First-principles data

With r2SCAN, we obtain for the hcp-Ru Σ7 (0001) twist GB with P at the boundary (substitutional solute on the Ru site, 0.75 atoms nm⁻²) a nearest-neighbor P-Ru distance (shortest) of 2.29 Å, a q_Bader(P solute) of -0.27 e and a GB expansion along the plane normal, referenced to the clean GB of -0.01 Å.